## body-centered cubic molybdenum, vacancy-mediated tungsten diffusion on the molybdenum sublattice, path: the lowest for long-range travel
PBEsol results
remark: a rival form or path lies close; this method missed its lab check
energy barrier to migration with the cell volume changed hydrostatically by -1.5%: 1.531 eV
energy barrier to migration with the cell volume changed hydrostatically by +1.5%: 1.539 eV
migration energy at -2% biaxial strain in the (110) plane for the most favorable orientation: 1.413 eV
migration energy at +2% biaxial strain in the (110) plane for the most favorable orientation: 1.422 eV
E$_{m}$ under [100] uniaxial stress at -1% strain (most favourable orientation): 1.528 eV
E$_{m}$ under [100] uniaxial stress at +1% strain (most favourable orientation): 1.531 eV